Simulation summary

- Li2PdZnGa2 in P-3m1, pair: Ga Zn: a learned potential, in random cells that it relaxed and DFT didn't chemical ordering energy predicted by a machine learning interatomic potential 11 meV/atom